Calculated properties

r2SCAN+rVV10 run on Sc5Te8 (space group C2/m) finished: formation energy per atom = -1.36 eV per atom
r2SCAN+rVV10 run on Rb3NaCu2Cl8 (space group C2/m) finished: formation energy per atom = -1.60 eV per atom